Computed values

lithium indium telluride (LiInTe₂) [P3m1]
functional: WC
effective mass of electrons: 0.33 m0

RbNbCl₆ [R-3], 8 GPa
functional: CHGNet 0.3.0 (machine-learned potential)
mean atomic volume: 22 Å³ per atom

LaRhSi₂ [R-3m]
functional: GGA-PBEsol
Debye temperature derived from elastic moduli: 340.1 K

Ge₂RuNbO₆ [R3]
functional: rVV10
enthalpy of formation: -1.7 eV per atom